Simulation summary

| Crystal | Symmetry | Case | Method | Remark | Result | measured |
|---|---|---|---|---|---|---|
| La2Sn | P63/mmc | - | PET-OMat-S (machine-learned potential) | without LO-TO splitting | highest zone-center phonon frequency 132 cm-1 | - |
| delta-molybdenum mononitride | P6$_3$mc | -1% biaxial strain in the (0001) plane | DFT (PBE) | - | lattice constant a 5.688 Å; lattice constant c 5.706 Å; density 9.138 g/cm³; mean distance to the nearest neighbour 2.146 Å; shortest distance from Mo to its first shell of neighbours 2.130 Å; longest distance from Mo to its first shell of neighbours 2.221 Å | unstrained MoN (hexagonal): density 9.18 g/cm³ (theoretical (full) density); unstrained MoN (hexagonal, P63mc): a = 5.725, c = 5.608 Å (superstructure cell with doubled axes) |
| orthorhombic InB$_6$N$_7$ | Fmm2 | - | PBE+D3 | - | volume 10.3 Å³/atom | - |
| Sr2CdWO6 | Imm2, no. 44 | - | SevenNet-0 (machine-learned potential) | - | volume 14.7 Å³/atom | - |
| Rh2O3 | R-3c | +1.6% biaxial strain in the (0001) plane, other dimensions held | DFT (PBEsol) | - | mean electron effective mass 2.33 m_e | - |
| rhombohedral Ag$_2$CoMn$_3$O$_8$ | R3m | - | r2SCAN meta-GGA | - | net magnetic moment 0.00 μB/atom | - |
| monoclinic ordered Mg$_{0.2}$Zn$_{0.8}$O | Cm | +1% biaxial strain in the (100) plane | r2SCAN meta-GGA | - | volume 12.0 Å³/atom | - |
| tetragonal RuCuAl$_4$ | P4/mmm | +0.75% biaxial strain in the (110) plane | DFT (PBEsol) | - | lattice constant a 4.271 Å; lattice constant c 5.431 Å; density 4.568 g/cm³; mean distance to the nearest neighbour 2.522 Å; shortest distance from Ru to its first shell of neighbours 2.518 Å; longest distance from Ru to its first shell of neighbours 2.716 Å | - |